Simulation summary

[HSE06 + transition-state theory with r2SCAN prefactors] interstitial H in amorphous SnO2, mean over samples (remark: a learned potential made the glass; the activation energy is too high, to judge by measurements on In-Ga-Zn oxides): Ea from an Arrhenius fit of the defect diffusivity over 100–400 °C, charge state +1 = 1.26 eV